Computed values

According to scalar-relativistic r²SCAN, an isolated pair of neutral S and Bi atoms (lowest electronic state found) has a HOMO level at 1.3 Å separation of -2.94 eV, a HOMO level at 1.4 Å separation of -3.06 eV, a HOMO level at 1.5 Å separation of -3.19 eV, a HOMO level at 1.6 Å separation of -3.35 eV, a HOMO level at 1.8 Å separation of -3.71 eV and a HOMO level at 2 Å separation of -4.11 eV.
According to scalar-relativistic r²SCAN, an isolated pair of neutral Lu and Au atoms (lowest electronic state found) has a HOMO level at 1 Å separation of -4.24 eV, a HOMO level at 1.1 Å separation of -4.09 eV, a HOMO level at 1.2 Å separation of -3.93 eV, a HOMO level at 1.3 Å separation of -3.74 eV, a HOMO level at 1.4 Å separation of -3.83 eV and a HOMO level at 1.5 Å separation of -3.57 eV.
At the scalar-relativistic r²SCAN level, a free pair of neutral fluorine and scandium atoms (in the lowest electronic state located) shows a HOMO level at 1.5 Å separation of -4.06 eV.
At the scalar-relativistic r²SCAN level, a free pair of neutral arsenic and xenon atoms (in the lowest electronic state located) shows a HOMO level at 2.2 Å separation of -3.95 eV, a HOMO level at 2.4 Å separation of -4.02 eV, a HOMO level at 2.6 Å separation of -4.04 eV, a HOMO level at 2.8 Å separation of -4.65 eV, a HOMO level at 3 Å separation of -5.15 eV and a HOMO level at 3.25 Å separation of -5.60 eV.
According to scalar-relativistic r²SCAN, a free pair of neutral lithium and chromium atoms (in the lowest electronic state located) has a HOMO level at 0.7 Å separation of -4.60 eV, a HOMO level at 0.8 Å separation of -4.80 eV, a HOMO level at 0.9 Å separation of -4.67 eV, a HOMO level at 1 Å separation of -4.50 eV, a HOMO level at 1.1 Å separation of -4.36 eV and a HOMO level at 1.2 Å separation of -4.30 eV.
At the scalar-relativistic r²SCAN level, a free pair of neutral chlorine and yttrium atoms (in the lowest electronic state located) shows a HOMO level at 1.1 Å separation of -3.36 eV, a HOMO level at 1.2 Å separation of -3.05 eV, a HOMO level at 1.3 Å separation of -2.87 eV, a HOMO level at 1.4 Å separation of -3.57 eV, a HOMO level at 1.5 Å separation of -3.56 eV and a HOMO level at 1.6 Å separation of -3.57 eV.
According to scalar-relativistic r²SCAN, an isolated pair of neutral Kr and Ta atoms (lowest electronic state found) has a HOMO level at 1.4 Å separation of -3.38 eV, a HOMO level at 1.5 Å separation of -3.38 eV, a HOMO level at 1.6 Å separation of -3.43 eV, a HOMO level at 1.8 Å separation of -3.61 eV, a HOMO level at 2 Å separation of -3.79 eV and a HOMO level at 2.2 Å separation of -2.93 eV.
At the scalar-relativistic r²SCAN level, a free pair of neutral sodium and silicon atoms (in the lowest electronic state located) shows a HOMO level at 1.4 Å separation of -3.94 eV, a HOMO level at 1.5 Å separation of -3.94 eV, a HOMO level at 1.6 Å separation of -3.96 eV, a HOMO level at 1.8 Å separation of -4.07 eV, a HOMO level at 2 Å separation of -4.20 eV and a HOMO level at 2.2 Å separation of -4.06 eV.
According to scalar-relativistic r²SCAN, an isolated pair of neutral V and Kr atoms (lowest electronic state found) has a HOMO level at 0.25 Å separation of -2.05 eV, a HOMO level at 0.3 Å separation of -3.41 eV, a HOMO level at 0.35 Å separation of -3.09 eV, a HOMO level at 0.4 Å separation of -2.42 eV, a HOMO level at 0.45 Å separation of -2.24 eV and a HOMO level at 0.5 Å separation of -2.30 eV.
At the scalar-relativistic r²SCAN level, a free pair of neutral yttrium and tellurium atoms (in the lowest electronic state located) shows a HOMO level at 0.8 Å separation of -3.52 eV, a HOMO level at 0.9 Å separation of -3.40 eV, a HOMO level at 1 Å separation of -3.13 eV, a HOMO level at 1.1 Å separation of -2.74 eV, a HOMO level at 1.2 Å separation of -3.63 eV and a HOMO level at 1.3 Å separation of -3.74 eV.
According to scalar-relativistic r²SCAN, a free pair of neutral niobium and palladium atoms (in the lowest electronic state located) has a HOMO level at 1.3 Å separation of -3.62 eV, a HOMO level at 1.4 Å separation of -3.67 eV, a HOMO level at 1.5 Å separation of -3.72 eV, a HOMO level at 1.6 Å separation of -3.75 eV, a HOMO level at 1.8 Å separation of -3.79 eV and a HOMO level at 2 Å separation of -3.79 eV.
According to scalar-relativistic r²SCAN, a free pair of neutral arsenic and silver atoms (in the lowest electronic state located) (remark: the basis may hold a barely bound electron too tightly) has a HOMO level at 0.35 Å separation of -0.41 eV.
According to scalar-relativistic r²SCAN, a free pair of neutral potassium and manganese atoms (in the lowest electronic state located) has a HOMO level at 3 Å separation of -2.28 eV and a HOMO level at 3.25 Å separation of -2.60 eV.
At the scalar-relativistic r²SCAN level, a free pair of neutral helium and manganese atoms (in the lowest electronic state located) shows a HOMO level at 0.6 Å separation of -5.28 eV, a HOMO level at 0.7 Å separation of -5.01 eV, a HOMO level at 0.8 Å separation of -4.62 eV, a HOMO level at 0.9 Å separation of -4.37 eV, a HOMO level at 1 Å separation of -4.13 eV and a HOMO level at 1.1 Å separation of -3.84 eV.
According to scalar-relativistic r²SCAN, a free pair of neutral carbon and hafnium atoms (in the lowest electronic state located) has a HOMO level at 0.5 Å separation of -2.83 eV, a HOMO level at 0.6 Å separation of -2.31 eV, a HOMO level at 0.7 Å separation of -3.35 eV, a HOMO level at 0.8 Å separation of -3.53 eV, a HOMO level at 0.9 Å separation of -3.47 eV and a HOMO level at 1 Å separation of -3.51 eV.
At the scalar-relativistic r²SCAN level, an isolated pair of neutral B and I atoms (lowest electronic state found) shows a HOMO level at 0.5 Å separation of -1.31 eV, a HOMO level at 0.6 Å separation of -2.30 eV, a HOMO level at 0.7 Å separation of -1.98 eV, a HOMO level at 0.8 Å separation of -2.32 eV, a HOMO level at 0.9 Å separation of -2.74 eV and a HOMO level at 1 Å separation of -2.69 eV.
At the scalar-relativistic r²SCAN level, a free pair of neutral carbon and molybdenum atoms (in the lowest electronic state located) shows a HOMO level at 1.5 Å separation of -4.08 eV.
At the scalar-relativistic r²SCAN level, a free pair of neutral cobalt and thallium atoms (in the lowest electronic state located) shows a HOMO level at 0.35 Å separation of -2.64 eV, a HOMO level at 0.4 Å separation of -2.77 eV, a HOMO level at 0.45 Å separation of -3.52 eV, a HOMO level at 0.5 Å separation of -4.83 eV, a HOMO level at 0.6 Å separation of -4.98 eV and a HOMO level at 0.7 Å separation of -4.66 eV.
At the scalar-relativistic r²SCAN level, an isolated pair of neutral Ni and Y atoms (lowest electronic state found) shows a HOMO level at 1.2 Å separation of -3.00 eV, a HOMO level at 1.3 Å separation of -2.99 eV, a HOMO level at 1.4 Å separation of -2.92 eV, a HOMO level at 1.5 Å separation of -3.22 eV, a HOMO level at 1.6 Å separation of -3.25 eV and a HOMO level at 1.8 Å separation of -3.31 eV.
At the scalar-relativistic r²SCAN level, a free pair of neutral tellurium and thallium atoms (in the lowest electronic state located) shows a HOMO level at 1.5 Å separation of -4.21 eV, a HOMO level at 1.6 Å separation of -4.51 eV, a HOMO level at 1.8 Å separation of -5.04 eV, a HOMO level at 2 Å separation of -5.49 eV, a HOMO level at 2.2 Å separation of -5.85 eV and a HOMO level at 2.4 Å separation of -5.67 eV.
At the scalar-relativistic r²SCAN level, a free pair of neutral sulfur and cadmium atoms (in the lowest electronic state located) shows a HOMO level at 1.2 Å separation of -6.85 eV, a HOMO level at 1.3 Å separation of -6.69 eV, a HOMO level at 1.4 Å separation of -6.56 eV, a HOMO level at 1.5 Å separation of -6.42 eV, a HOMO level at 1.6 Å separation of -6.28 eV and a HOMO level at 1.8 Å separation of -5.99 eV.
According to scalar-relativistic r²SCAN, a free pair of neutral selenium and tin atoms (in the lowest electronic state located) has a HOMO level at 2.2 Å separation of -6.48 eV.
According to scalar-relativistic r²SCAN, an isolated pair of neutral O and Na atoms (lowest electronic state found) has a HOMO level at 0.3 Å separation of -6.43 eV, a HOMO level at 0.35 Å separation of -5.69 eV, a HOMO level at 0.4 Å separation of -4.79 eV, a HOMO level at 0.45 Å separation of -4.28 eV, a HOMO level at 0.5 Å separation of -4.36 eV and a HOMO level at 0.6 Å separation of -3.74 eV.
At the scalar-relativistic r²SCAN level, a free pair of neutral hydrogen and gallium atoms (in the lowest electronic state located) shows a HOMO level at 1.2 Å separation of -4.80 eV and a HOMO level at 1.3 Å separation of -4.93 eV.
According to scalar-relativistic r²SCAN, a free pair of neutral nitrogen and silver atoms (in the lowest electronic state located) has a HOMO level at 0.45 Å separation of -4.88 eV, a HOMO level at 0.5 Å separation of -5.00 eV, a HOMO level at 0.6 Å separation of -5.46 eV, a HOMO level at 0.7 Å separation of -5.35 eV, a HOMO level at 0.8 Å separation of -5.36 eV and a HOMO level at 0.9 Å separation of -5.47 eV.
According to scalar-relativistic r²SCAN, an isolated pair of neutral Ga and Tl atoms (lowest electronic state found) has a HOMO level at 1.4 Å separation of -5.57 eV, a HOMO level at 1.5 Å separation of -5.37 eV, a HOMO level at 1.6 Å separation of -5.20 eV, a HOMO level at 1.8 Å separation of -4.91 eV, a HOMO level at 2 Å separation of -4.64 eV and a HOMO level at 2.2 Å separation of -4.40 eV.
At the scalar-relativistic r²SCAN level, a free pair of neutral neon and cadmium atoms (in the lowest electronic state located) shows a HOMO level at 3 Å separation of -5.74 eV.
According to scalar-relativistic r²SCAN, an isolated pair of neutral Sb and Ba atoms (lowest electronic state found) has a HOMO level at 0.8 Å separation of -3.49 eV, a HOMO level at 0.9 Å separation of -3.66 eV, a HOMO level at 1 Å separation of -3.03 eV, a HOMO level at 1.1 Å separation of -2.32 eV, a HOMO level at 1.2 Å separation of -2.60 eV and a HOMO level at 1.3 Å separation of -2.56 eV.
At the scalar-relativistic r²SCAN level, an isolated pair of neutral Be and Zn atoms (lowest electronic state found) shows a HOMO level at 1.4 Å separation of -4.35 eV, a HOMO level at 1.5 Å separation of -4.19 eV, a HOMO level at 1.6 Å separation of -4.05 eV, a HOMO level at 1.8 Å separation of -4.20 eV, a HOMO level at 2 Å separation of -4.33 eV and a HOMO level at 2.2 Å separation of -4.48 eV.
According to scalar-relativistic r²SCAN, a free pair of neutral technetium and gold atoms (in the lowest electronic state located) has a HOMO level at 0.4 Å separation of -3.77 eV, a HOMO level at 0.45 Å separation of -3.40 eV, a HOMO level at 0.5 Å separation of -3.66 eV, a HOMO level at 0.6 Å separation of -3.62 eV, a HOMO level at 0.7 Å separation of -3.59 eV and a HOMO level at 0.8 Å separation of -4.49 eV.
At the scalar-relativistic r²SCAN level, an isolated pair of neutral Na and S atoms (lowest electronic state found) shows a HOMO level at 1.5 Å separation of -4.98 eV, a HOMO level at 1.6 Å separation of -5.18 eV, a HOMO level at 1.8 Å separation of -4.90 eV, a HOMO level at 2 Å separation of -4.72 eV and a HOMO level at 2.2 Å separation of -4.47 eV.
At the scalar-relativistic r²SCAN level, a free pair of neutral chromium and zinc atoms (in the lowest electronic state located) shows a HOMO level at 1.2 Å separation of -3.75 eV, a HOMO level at 1.3 Å separation of -3.70 eV, a HOMO level at 1.4 Å separation of -3.68 eV, a HOMO level at 1.5 Å separation of -3.75 eV, a HOMO level at 1.6 Å separation of -3.80 eV and a HOMO level at 1.8 Å separation of -3.90 eV.